{"formula": "two-atom system of uncharged B and In in free space", "case": "lowest electronic state found, positive when In carries the partial positive charge", "xc": "scalar-relativistic r2SCAN", "permanent dipole moment (PDM) at R = 0.9 Å [D]": -0.23, "permanent dipole moment (PDM) at R = 1 Å [D]": 0.22, "permanent dipole moment (PDM) at R = 1.1 Å [D]": 0.60, "permanent dipole moment (PDM) at R = 1.2 Å [D]": 0.88, "permanent dipole moment (PDM) at R = 1.3 Å [D]": 1.08, "permanent dipole moment (PDM) at R = 1.4 Å [D]": 1.20}
{"formula": "gaseous Ru(cod)(CO)3", "case": "cod: 1,5-cyclooctadiene", "xc": "PBE0-D3(BJ)", "permanent dipole moment [D]": 3.55, "energy of the highest-lying occupied molecular orbital [eV]": -6.11, "calculated HOMO–LUMO gap [eV]": 5.32, "E_ZPE [kJ mol⁻¹]": 548.0, "standard molar entropy S°_m(298 K) [J/(mol K)]": 512, "harmonic wavenumber of the most intense infrared absorption [cm-1]": 2069}
{"formula": "gaseous [NbH5]2", "xc": "PBE0-D3(BJ)", "permanent dipole moment [D]": 3.01, "energy of the highest-lying occupied molecular orbital [eV]": -7.58, "calculated HOMO–LUMO gap [eV]": 4.56, "E_ZPE [kJ mol⁻¹]": 190.2, "standard molar entropy S°_m(298 K) [J/(mol K)]": 338, "harmonic wavenumber of the most intense infrared absorption [cm-1]": 1673}
{"formula": "gaseous Al(C19H36N3)Cl2 (C19H36N3 has SMILES CC(C)N(C(=NC1CCCCC1)[N-]C1CCCCC1)C(C)C)", "case": "from the crystal with space group C2/c, 2 formula units per primitive cell", "xc": "rev-vdW-DF2", "total dipole moment [D]": 7.56, "⟨Al–Cl⟩ [Å]": 2.130, "⟨Al–N⟩ [Å]": 1.900}
{"formula": "two-atom system of uncharged Cu and In in free space", "case": "lowest electronic state found, positive when In carries the partial positive charge", "xc": "scalar-relativistic r2SCAN", "permanent dipole moment (PDM) at R = 0.7 Å [D]": -1.15, "permanent dipole moment (PDM) at R = 0.8 Å [D]": -0.34, "permanent dipole moment (PDM) at R = 0.9 Å [D]": 0.10, "permanent dipole moment (PDM) at R = 1 Å [D]": -0.45, "permanent dipole moment (PDM) at R = 1.1 Å [D]": -1.04, "permanent dipole moment (PDM) at R = 1.2 Å [D]": -0.90}
{"formula": "gaseous TaHCl4", "case": "name: tetrachlorohydridotantalum", "xc": "ωB97M-V without VV10//ωB97X-D3(BJ)", "total dipole moment [D]": 0.41}
{"formula": "gaseous [Ga(OH)3]2", "xc": "PBE0-D3(BJ)", "permanent dipole moment [D]": 0.00, "energy of the highest-lying occupied molecular orbital [eV]": -8.71, "calculated HOMO–LUMO gap [eV]": 7.40, "E_ZPE [kJ mol⁻¹]": 220.2, "standard molar entropy S°_m(298 K) [J/(mol K)]": 474, "harmonic wavenumber of the most intense infrared absorption [cm-1]": 896}
{"formula": "an isolated pair of neutral K and Mn atoms", "case": "lowest electronic state found, positive if the Mn end is positive", "xc": "scalar-relativistic r2SCAN", "permanent dipole moment (PDM) at R = 3 Å [D]": -1.81, "permanent dipole moment (PDM) at R = 3.25 Å [D]": -2.44}
{"formula": "two-atom system of uncharged Li and Cd in free space", "case": "lowest electronic state found, positive when Cd carries the partial positive charge", "xc": "scalar-relativistic r2SCAN", "permanent dipole moment (PDM) at R = 0.1 Å [D]": 0.24, "permanent dipole moment (PDM) at R = 0.125 Å [D]": 0.27, "permanent dipole moment (PDM) at R = 0.15 Å [D]": 0.27, "permanent dipole moment (PDM) at R = 0.2 Å [D]": 0.30, "permanent dipole moment (PDM) at R = 0.25 Å [D]": -0.94, "permanent dipole moment (PDM) at R = 0.3 Å [D]": -1.05}
{"formula": "gaseous Mg(triaz)2", "case": "triaz: 1,3-diisopropyltriazenido", "xc": "PBE0-D3(BJ)", "permanent dipole moment [D]": 0.00, "energy of the highest-lying occupied molecular orbital [eV]": -6.01, "calculated HOMO–LUMO gap [eV]": 5.53, "E_ZPE [kJ mol⁻¹]": 1072.3, "standard molar entropy S°_m(298 K) [J/(mol K)]": 692, "harmonic wavenumber of the most intense infrared absorption [cm-1]": 1424}
{"formula": "gaseous SiMe2F", "case": "name: fluorodimethylsilicon", "xc": "ωB97M-V without VV10//ωB97X-D3(BJ)", "total dipole moment [D]": 1.87}
{"formula": "gaseous GaC10H21N2, the monomer of Ga2(C8H15N2)2(Me)4 (C8H15N2 has SMILES CC(C)(C)N=C1CCC[N-]1)", "case": "from the crystal with space group P21/c, 4 formula units per primitive cell, hypothetical packing copied from the Al analogue", "xc": "rev-vdW-DF2", "total dipole moment [D]": 2.58}
{"formula": "gaseous XeF2", "case": "name: xenon difluoride", "xc": "ωB97M-V without VV10//ωB97X-D3(BJ)", "total dipole moment [D]": 0.00}
{"formula": "two-atom system of uncharged He and Nb in free space", "case": "lowest electronic state found, positive when Nb carries the partial positive charge", "xc": "scalar-relativistic r2SCAN", "permanent dipole moment (PDM) at R = 0.07 Å [D]": 0.35, "permanent dipole moment (PDM) at R = 0.1 Å [D]": 0.24, "permanent dipole moment (PDM) at R = 0.125 Å [D]": 0.25, "permanent dipole moment (PDM) at R = 0.15 Å [D]": 0.28, "permanent dipole moment (PDM) at R = 0.2 Å [D]": 0.36, "permanent dipole moment (PDM) at R = 0.25 Å [D]": 0.42}
{"formula": "gaseous SnH3I", "case": "name: trihydridoiodotin", "xc": "ωB97M-V without VV10//ωB97X-D3(BJ)", "total dipole moment [D]": 1.88}
{"formula": "gaseous PH2Me", "case": "name: methylphosphine", "xc": "ωB97M-V without VV10//ωB97X-D3(BJ)", "total dipole moment [D]": 1.11}
{"formula": "two-atom system of uncharged N and Zn in free space", "case": "lowest electronic state found, positive when Zn carries the partial positive charge", "xc": "scalar-relativistic r2SCAN", "permanent dipole moment (PDM) at R = 0.4 Å [D]": -0.19, "permanent dipole moment (PDM) at R = 0.45 Å [D]": -1.24, "permanent dipole moment (PDM) at R = 0.5 Å [D]": -1.57, "permanent dipole moment (PDM) at R = 0.6 Å [D]": -1.75, "permanent dipole moment (PDM) at R = 0.7 Å [D]": 0.39, "permanent dipole moment (PDM) at R = 0.8 Å [D]": 0.67}
{"formula": "gaseous Ga2(OtBu)2(Me)2Cl2", "case": "from the crystal with space group P21/c, 2 formula units per primitive cell", "xc": "rev-vdW-DF2", "total dipole moment [D]": 0.00, "⟨Ga–Cl⟩ [Å]": 2.190, "⟨Ga–O⟩ [Å]": 1.945, "⟨Ga–C⟩ [Å]": 1.952}
{"formula": "gaseous SiH3SiH2Br", "xc": "ωB97X-D3(BJ)", "permanent dipole moment [D]": 1.51}
{"formula": "two-atom system of uncharged Sb and Ba in free space", "case": "lowest electronic state found, positive when Ba carries the partial positive charge", "xc": "scalar-relativistic r2SCAN", "permanent dipole moment (PDM) at R = 0.35 Å [D]": 1.13, "permanent dipole moment (PDM) at R = 0.4 Å [D]": 1.12, "permanent dipole moment (PDM) at R = 0.45 Å [D]": 0.69, "permanent dipole moment (PDM) at R = 0.5 Å [D]": -0.32, "permanent dipole moment (PDM) at R = 0.6 Å [D]": 1.49, "permanent dipole moment (PDM) at R = 0.7 Å [D]": 0.08}
{"formula": "gaseous WO2H2", "case": "name: dihydridodioxotungsten", "xc": "ωB97M-V without VV10//ωB97X-D3(BJ)", "total dipole moment [D]": 2.77}
{"formula": "gaseous GeCl2Br", "case": "name: bromodichlorogermyl radical", "xc": "ωB97M-V without VV10//ωB97X-D3(BJ)", "total dipole moment [D]": 1.18}
{"formula": "two-atom system of uncharged Mo and Rh in free space", "case": "lowest electronic state found, positive when Rh carries the partial positive charge", "xc": "scalar-relativistic r2SCAN", "permanent dipole moment (PDM) at R = 1.3 Å [D]": -1.10, "permanent dipole moment (PDM) at R = 1.4 Å [D]": -1.12, "permanent dipole moment (PDM) at R = 1.5 Å [D]": -1.15, "permanent dipole moment (PDM) at R = 1.6 Å [D]": -1.24, "permanent dipole moment (PDM) at R = 1.8 Å [D]": -1.51, "permanent dipole moment (PDM) at R = 2 Å [D]": -0.66}
{"formula": "gaseous MoO2(SiF2I)I", "xc": "ωB97X-D3(BJ)", "remark": "a species has a lower, rearranged form", "permanent dipole moment [D]": 2.49}
{"formula": "gaseous Ti(C4H9Se)2(C5H5)2 (C4H9Se has SMILES CC(C)(C)[Se-])", "case": "from the crystal with space group C2/c, 2 formula units per primitive cell, an ordered model of a disordered crystal", "xc": "rev-vdW-DF2", "total dipole moment [D]": 1.77, "lowest normal-mode frequency (harmonic) [cm-1]": 35, "⟨Ti–Se⟩ [Å]": 2.545, "⟨Ti–C⟩ [Å]": 2.399}
{"formula": "two-atom system of uncharged C and P in free space", "case": "lowest electronic state found, positive when P carries the partial positive charge", "xc": "scalar-relativistic r2SCAN", "permanent dipole moment (PDM) at R = 0.7 Å [D]": -1.45, "permanent dipole moment (PDM) at R = 0.8 Å [D]": 1.28, "permanent dipole moment (PDM) at R = 0.9 Å [D]": 1.19, "permanent dipole moment (PDM) at R = 1 Å [D]": 0.95, "permanent dipole moment (PDM) at R = 1.1 Å [D]": 0.82, "permanent dipole moment (PDM) at R = 1.2 Å [D]": 0.79}
{"formula": "gaseous AlF3(PH3)", "xc": "PBE0-D3(BJ)", "permanent dipole moment [D]": 5.70, "energy of the highest-lying occupied molecular orbital [eV]": -9.91, "calculated HOMO–LUMO gap [eV]": 8.99, "E_ZPE [kJ mol⁻¹]": 91.2, "standard molar entropy S°_m(298 K) [J/(mol K)]": 357, "harmonic wavenumber of the most intense infrared absorption [cm-1]": 889}
{"formula": "gaseous MoH(OSi(OSiH3)3)Cp2", "xc": "ωB97X-D3(BJ)", "permanent dipole moment [D]": 5.49}
{"formula": "gaseous AlF3(SMe2)", "case": "name: (dimethyl sulfide)trifluoroaluminium", "xc": "ωB97M-V without VV10//ωB97X-D3(BJ)", "total dipole moment [D]": 6.00}
{"formula": "two-atom system of uncharged F and I in free space", "case": "lowest electronic state found, positive when I carries the partial positive charge", "xc": "scalar-relativistic r2SCAN", "permanent dipole moment (PDM) at R = 1.8 Å [D]": 1.21}
{"formula": "gaseous MnBr3", "case": "name: manganese tribromide", "xc": "ωB97M-V without VV10//ωB97X-D3(BJ)", "total dipole moment [D]": 0.39}
{"formula": "gaseous c-C4H8", "case": "name: cyclobutane", "xc": "ωB97M-V without VV10//ωB97X-D3(BJ)", "total dipole moment [D]": 0.00, "rotationally averaged electronic polarisability in the static limit [Å^3]": 7.18}